Relaxed structures from a DFT study of Co on Mg's site in MgZnO2 (Pmc21)

They can include metastable forms and reference structures, such as a clean host or a free molecule. Learned potentials proposed many of the starting structures, and made any amorphous part.

A periodic cell (CoMg15O32Zn16, charge +1, net moment 4 μB), relaxed in DD-RSH-CAM:
64
Lattice="-6.5291 5.614 5.1527 -6.5291 5.614 -5.1527 -6.5291 -5.614 5.1527" pbc="T T T"
Mg -9.791 4.67 -2.575
Mg -6.526 4.671 -2.55
O -8.156 3.763 -1.999
O -4.896 3.763 -1.999
O -9.787 6.54 -1.977
Mg -9.767 0.928 -0.015
Mg -3.285 0.928 -0.015
Co -13.056 0.964 0.013
Mg -6.526 0.955 0.003
Zn -4.898 3.75 -0.004
Zn -11.431 3.774 -0.012
Zn -8.154 3.75 -0.003
Mg -9.796 6.561 0.001
Zn -11.395 9.355 -0.011
O -11.484 1.797 0.542
O -8.168 1.865 0.584
O -4.885 1.865 0.584
O -13.055 4.691 0.61
O -9.801 4.684 0.6
O -6.526 4.709 0.619
O -11.427 7.486 0.583
O -13.055 10.408 0.6
Mg -9.79 -0.944 2.577
Mg -6.526 -0.942 2.567
Zn -14.69 1.867 2.613
Zn -11.42 1.868 2.613
Zn -8.152 1.873 2.577
Zn -4.9 1.873 2.577
Mg -13.055 4.668 2.584
Mg -9.792 4.666 2.571
Mg -6.526 4.661 2.583
Zn -14.679 7.486 2.579
Zn -11.431 7.486 2.579
O -14.69 3.747 3.15
O -11.42 3.747 3.15
O -8.156 -1.858 3.164
O -4.896 -1.858 3.164
O -13.055 0.926 3.173
O -9.794 0.927 3.176
O -6.526 0.92 3.182
O -8.155 3.767 3.165
O -4.897 3.767 3.165
O -16.32 6.534 3.176
O -13.055 6.533 3.185
O -9.79 6.534 3.176
Zn -8.151 -1.839 5.14
Mg -13.055 0.949 5.144
Zn -14.681 3.745 5.15
Zn -11.429 3.745 5.15
Zn -8.186 3.741 5.142
Mg -9.786 0.947 5.154
Mg -6.526 0.954 5.151
O -8.098 -3.817 5.694
O -14.683 1.851 5.742
O -11.427 1.851 5.742
O -8.154 1.872 5.736
O -9.78 -0.93 5.753
O -16.317 4.693 5.759
O -13.055 4.696 5.751
O -9.794 4.693 5.759
Mg -9.789 -0.948 7.723
Zn -14.719 1.89 7.718
Zn -11.392 1.89 7.717
O -13.055 0.938 8.434

A periodic cell (CoMg15O32Zn16, net moment 3 μB), relaxed in DD-RSH-CAM:
64
Lattice="-6.5291 5.614 5.1527 -6.5291 5.614 -5.1527 -6.5291 -5.614 5.1527" pbc="T T T"
Mg -9.788 4.668 -2.576
Mg -6.526 4.664 -2.575
O -8.159 3.759 -1.991
O -4.893 3.758 -1.99
O -9.792 6.533 -1.97
Mg -9.787 0.951 -0.002
Mg -6.527 0.952 -0.002
Mg -3.266 0.951 -0.001
Zn -8.159 3.745 0.001
Zn -4.893 3.745 0.001
Zn -11.421 3.756 -0.002
Mg -9.789 6.565 -0.001
Zn -11.413 9.354 0
O -11.397 1.879 0.599
O -8.156 1.857 0.583
O -4.897 1.857 0.583
O -13.055 4.702 0.605
O -9.788 4.702 0.606
O -6.526 4.694 0.6
O -11.42 7.468 0.584
O -13.056 10.276 0.612
Mg -9.794 -0.946 2.576
Mg -6.527 -0.948 2.575
Zn -14.686 1.872 2.587
Zn -11.423 1.872 2.588
Zn -8.159 1.871 2.575
Zn -4.893 1.87 2.575
Mg -13.055 4.667 2.575
Mg -9.788 4.668 2.574
Mg -6.526 4.663 2.571
Zn -14.685 7.486 2.576
Zn -11.425 7.486 2.576
O -8.161 -1.852 3.158
O -4.892 -1.852 3.158
O -13.054 0.916 3.189
O -9.788 0.919 3.183
O -6.526 0.919 3.181
O -14.689 3.763 3.159
O -11.422 3.764 3.16
O -8.158 3.759 3.16
O -4.894 3.758 3.16
O -16.318 6.535 3.182
O -13.055 6.533 3.182
O -9.792 6.535 3.182
Co -6.525 -4.663 5.149
Zn -8.159 -1.858 5.15
Mg -13.055 0.952 5.161
Mg -9.793 0.951 5.152
Mg -6.526 0.955 5.151
Zn -14.685 3.749 5.151
Zn -11.425 3.749 5.151
Zn -8.168 3.739 5.152
O -14.691 1.863 5.73
O -11.42 1.863 5.732
O -8.161 1.853 5.737
O -8.185 -3.736 5.75
O -9.792 -0.912 5.759
O -16.316 4.7 5.759
O -13.055 4.701 5.759
O -9.793 4.7 5.759
Mg -9.793 -0.946 7.727
Zn -14.695 1.877 7.723
Zn -11.417 1.876 7.724
O -13.056 0.923 8.293

A periodic cell (CoMg15O32Zn16, charge -1), relaxed in DD-RSH-CAM:
64
Lattice="-6.5291 5.614 5.1527 -6.5291 5.614 -5.1527 -6.5291 -5.614 5.1527" pbc="T T T"
Mg -9.778 4.681 -2.561
Mg -6.505 4.688 -2.54
O -8.15 3.772 -1.973
O -4.87 3.762 -1.976
O -9.772 6.549 -1.962
Mg -6.494 0.949 -0.01
Mg -3.222 0.929 -0.018
Mg -9.766 0.962 0.003
Zn -8.16 3.737 0.017
Zn -4.86 3.738 0.011
Zn -11.411 3.755 0.017
Mg -13.045 6.603 -0.004
Mg -9.771 6.583 -0.002
Zn -11.394 9.382 0.001
O -8.105 1.846 0.578
O -4.868 1.846 0.578
O -13.043 4.744 0.607
O -9.756 4.741 0.604
O -6.506 4.676 0.592
O -11.4 7.483 0.575
O -11.199 1.99 0.664
O -13.023 10.193 0.676
Mg -9.78 -0.937 2.582
Mg -6.511 -0.94 2.585
Zn -14.649 1.884 2.592
Zn -11.42 1.873 2.553
Zn -8.163 1.851 2.567
Zn -4.87 1.87 2.568
Mg -6.53 4.647 2.556
Mg -16.306 4.68 2.578
Mg -13.037 4.684 2.573
Mg -9.793 4.667 2.563
Zn -14.677 7.513 2.562
Zn -11.422 7.502 2.562
O -8.166 3.733 3.127
O -8.146 -1.849 3.163
O -4.881 -1.831 3.168
O -13.038 0.934 3.237
O -9.772 0.908 3.213
O -6.509 0.927 3.182
O -14.669 3.785 3.168
O -11.422 3.781 3.19
O -4.882 3.763 3.154
O -16.291 6.543 3.18
O -9.81 6.543 3.159
O -13.048 6.552 3.174
Co -6.94 -4.927 5
Zn -8.157 3.803 5.13
Zn -8.13 -1.842 5.161
Mg -13.038 0.952 5.203
Mg -9.786 0.972 5.168
Zn -11.419 3.738 5.17
Zn -14.667 3.761 5.154
O -14.679 1.882 5.731
O -8.155 1.883 5.728
O -8.239 -3.67 5.791
O -9.781 -0.893 5.767
O -11.409 1.867 5.771
O -16.289 4.701 5.766
O -13.045 4.707 5.771
O -9.809 4.691 5.784
Zn -14.698 1.871 7.727
Zn -11.415 1.88 7.791
O -13.057 0.911 8.199

A periodic cell (CoMg15O32Zn16, charge +3, net moment 4 μB), relaxed in DD-RSH-CAM with forces of up to 0.17 eV/Å left:
64
Lattice="-6.5291 5.614 5.1527 -6.5291 5.614 -5.1527 -6.5291 -5.614 5.1527" pbc="T T T"
Mg -6.526 4.676 -2.545
O -8.153 3.775 -2.013
O -4.898 3.775 -2.013
O -9.809 6.544 -1.984
Mg -9.775 0.916 -0.029
Mg -3.277 0.916 -0.029
Mg -6.526 0.959 -0.028
Zn -11.439 3.801 -0.014
Zn -8.15 3.771 -0.031
Zn -4.902 3.771 -0.031
Mg -9.793 6.551 0.007
Zn -11.332 9.333 -0.015
Mg -13.055 6.556 0.19
O -11.574 1.757 0.534
O -13.055 10.472 0.545
O -8.175 1.867 0.569
O -4.877 1.867 0.569
O -13.055 4.665 0.642
O -9.806 4.669 0.594
O -6.526 4.7 0.625
O -11.417 7.492 0.589
Mg -6.526 -1.072 2.512
Zn -8.328 2.006 2.482
Zn -4.723 2.006 2.481
Mg -9.788 -0.947 2.575
Mg -3.264 -0.947 2.575
Mg -13.055 4.643 2.615
Mg -6.526 4.644 2.571
Mg -16.297 4.691 2.561
Mg -9.813 4.691 2.561
Zn -14.686 7.501 2.598
Zn -11.424 7.501 2.598
Zn -14.664 1.855 2.67
Zn -11.446 1.855 2.67
O -14.702 3.73 3.15
O -11.409 3.73 3.15
O -13.055 6.534 3.148
O -8.155 -1.87 3.174
O -4.897 -1.871 3.174
O -13.055 0.911 3.197
O -9.772 0.93 3.168
O -8.163 3.789 3.173
O -4.889 3.789 3.173
O -16.32 6.54 3.183
O -9.79 6.54 3.183
O -6.528 0.85 3.261
Co -6.526 -4.682 5.136
Zn -8.143 -1.813 5.139
Zn -14.682 3.741 5.142
Zn -11.429 3.741 5.142
Zn -8.249 3.719 5.138
Mg -13.055 0.941 5.164
Mg -9.788 0.937 5.159
O -8.008 -3.857 5.687
O -9.776 -0.946 5.747
O -14.683 1.849 5.747
O -11.427 1.849 5.746
O -8.164 1.878 5.742
O -13.055 4.702 5.734
O -16.306 4.701 5.763
O -9.804 4.701 5.763
Zn -14.776 1.902 7.697
Zn -11.334 1.902 7.696
O -13.055 0.921 8.508

A periodic cell (CoMg15O32Zn16, charge -1, net moment 2 μB), relaxed in DD-RSH-CAM:
64
Lattice="-6.5291 5.614 5.1527 -6.5291 5.614 -5.1527 -6.5291 -5.614 5.1527" pbc="T T T"
Mg -9.788 4.669 -2.577
Mg -6.526 4.669 -2.567
O -8.159 3.758 -1.992
O -4.893 3.757 -1.992
O -9.792 6.531 -1.967
Mg -9.789 0.949 -0.002
Mg -3.263 0.949 -0.002
Mg -6.526 0.952 -0.001
Zn -8.16 3.746 0.001
Zn -4.892 3.746 0.001
Zn -11.42 3.759 -0.001
Mg -13.055 6.566 -0.001
Mg -9.79 6.564 -0.001
Zn -11.416 9.358 -0.002
O -11.398 1.879 0.594
O -8.158 1.856 0.581
O -4.894 1.856 0.581
O -13.055 4.703 0.607
O -9.786 4.705 0.609
O -6.526 4.695 0.604
O -11.421 7.47 0.582
O -13.055 10.276 0.622
Mg -9.793 -0.945 2.576
Mg -6.526 -0.946 2.575
Zn -14.688 1.871 2.584
Zn -11.422 1.871 2.584
Zn -8.159 1.867 2.575
Zn -4.894 1.866 2.575
Mg -13.055 4.669 2.574
Mg -9.79 4.669 2.575
Mg -6.526 4.664 2.572
Zn -14.686 7.483 2.575
Zn -11.424 7.483 2.575
O -8.16 -1.852 3.157
O -4.892 -1.852 3.157
O -13.055 0.921 3.191
O -9.789 0.917 3.185
O -6.526 0.917 3.184
O -14.687 3.764 3.159
O -11.423 3.764 3.16
O -8.159 3.757 3.156
O -4.893 3.757 3.157
O -16.318 6.532 3.184
O -13.055 6.532 3.184
O -9.792 6.532 3.184
Co -6.526 -4.67 5.149
Zn -8.161 -1.855 5.151
Mg -13.055 0.949 5.161
Mg -9.791 0.95 5.151
Zn -8.165 3.744 5.15
Zn -14.686 3.752 5.152
Zn -11.424 3.752 5.152
O -8.183 -3.735 5.747
O -14.69 1.863 5.728
O -11.42 1.863 5.728
O -8.16 1.856 5.734
O -9.795 -0.909 5.761
O -16.318 4.701 5.761
O -13.055 4.704 5.76
O -9.791 4.701 5.76
Mg -9.792 -0.945 7.727
Zn -14.695 1.874 7.723
Zn -11.416 1.874 7.723
O -13.055 0.922 8.294

A periodic cell (CoMg15O32Zn16, charge +3, net moment 4 μB), relaxed in HSE06 with forces of up to 0.17 eV/Å left:
64
Lattice="-6.5291 5.614 5.1527 -6.5291 5.614 -5.1527 -6.5291 -5.614 5.1527" pbc="T T T"
Mg -6.526 4.659 -2.552
O -8.154 3.762 -2.006
O -4.898 3.762 -2.006
O -9.809 6.545 -1.984
Mg -9.773 0.931 -0.02
Mg -3.28 0.931 -0.02
Mg -6.526 0.966 -0.01
Zn -11.439 3.802 -0.016
Zn -8.148 3.758 -0.02
Zn -4.905 3.758 -0.02
Mg -9.797 6.558 0.022
Zn -11.336 9.331 -0.017
Mg -13.055 6.576 0.073
O -13.055 10.459 0.54
O -11.559 1.78 0.551
O -8.174 1.875 0.596
O -4.879 1.875 0.597
O -13.055 4.686 0.616
O -9.803 4.667 0.59
O -6.526 4.706 0.618
O -11.424 7.496 0.59
Mg -6.526 -0.996 2.538
Zn -8.205 1.923 2.543
Zn -4.846 1.924 2.543
Mg -9.785 -0.965 2.577
Mg -3.266 -0.965 2.577
Mg -6.526 4.634 2.571
Mg -13.055 4.662 2.597
Mg -9.797 4.665 2.563
Zn -14.677 7.488 2.589
Zn -11.433 7.487 2.589
Zn -14.675 1.87 2.654
Zn -11.435 1.87 2.654
O -14.696 3.728 3.149
O -11.415 3.728 3.149
O -8.149 -1.87 3.177
O -4.903 -1.87 3.177
O -13.055 0.917 3.174
O -9.771 0.931 3.169
O -6.527 0.922 3.19
O -8.154 3.758 3.176
O -4.899 3.757 3.176
O -16.326 6.534 3.175
O -13.055 6.537 3.173
O -9.784 6.534 3.175
Co -6.526 -4.672 5.136
Zn -8.143 -1.812 5.137
Zn -14.677 3.748 5.146
Zn -11.434 3.748 5.146
Zn -8.246 3.717 5.135
Mg -9.784 0.943 5.175
Mg -13.055 0.951 5.157
O -8.022 -3.834 5.703
O -9.779 -0.948 5.743
O -14.682 1.857 5.746
O -11.428 1.857 5.746
O -8.157 1.882 5.743
O -13.055 4.701 5.736
O -16.312 4.699 5.76
O -9.799 4.699 5.76
Mg -9.784 -0.949 7.716
Zn -14.765 1.912 7.695
Zn -11.345 1.912 7.695
O -13.055 0.93 8.491
